First-principles data

(001) CuGa2Al2Sb3Te2 surface [I-4m2] by r2SCAN (remark: may be polar) -> E_surf 0.90 J m⁻²
LiEu2YS4 [Pnma] by r2SCAN -> volume per atom 23.7 Å³/atom
Li2SrO2 [Pnma] by r2SCAN -> compression modulus 87 GPa
CaAsOF5 [P1] by r2SCAN -> magnetic moment per atom 0.00 Bohr magnetons per atom
Sr7CrTa4V4O24 [Cmm2] by r2SCAN+U -> G 72 GPa, E-modulus 189 GPa
Ta2V2C3 [C2/m] by r2SCAN -> magnetic moment per atom 0.00 Bohr magnetons per atom
Ba3NdInO6 [R-3c] by HSE06 (remark: 4f levels left out) -> theoretical smallest valence-to-conduction band separation at the same k-point 4.73 eV
(11-21) KWO3 surface [P63/mmc] by r2SCAN -> E_surf 0.80 J m⁻²
Fe5Ni4 [I4/mmm] by r2SCAN -> E_f -0.05 eV atom⁻¹
RbBaZrNbO6 [F-43m] by r2SCAN -> compression modulus 158 GPa
Cs2NdTbTe4 [P2/m] by HSE06 (remark: 4f levels left out) -> theoretical energy band gap 1.93 eV
(0001) Hf3BN surface [R-3m] by r2SCAN -> E_surf 2.20 J m⁻²
Re5B6 [P63/mmc] by PBEsol -> G 259 GPa, E-modulus 628 GPa
Ag12Mo4O17 [P2/m], element: O by r2SCAN+U -> E_f(V_O) at the surface -0.12 eV
NiP [Pbca], (111) surface, no spin by r2SCAN -> work function 5.12 eV
HfPtGa [P-62c] by r2SCAN -> volume per atom 17.2 Å³/atom